## single H2O molecule on freestanding graphene with a pore formed by removing one six-carbon ring and substituting N for the 6 edge atoms
r²SCAN+rVV10 results
remark: r2SCAN+rVV10 missed its lab check on the few such cases measured; only a gas that has settled in a well meets a barrier
ΔE (free gas → permeation TS): -0.149 eV